First-principles data

According to DD-r2SCANH, calcium peroxide (CaO2) (Pa-3, cubic) has a theoretical band gap of 7.76 eV.
According to r2SCAN+rVV10, hR24-tungsten triboride(01-12) surface has a surface energy per unit area of 3.26 J m-2.
At the r2SCAN+rVV10 level, CuGaPd3 (Cmcm, orthorhombic) shows a surface energy of the most stable facet and termination of 1.76 J m-2 and a Φ (lowest-energy face, lowest-energy termination) of 4.94 eV.
At the DFT-r2SCAN level, H_{i} in N6Ti4Zr (Cmcm, orthorhombic) shows an interstitial hydrogen binding energy of -0.47 eV, an excess volume of the cell with one added H atom over the pristine cell of 2.2 Å³ and a ΔM_tot of the cell on adding one H atom of 0.00 μB.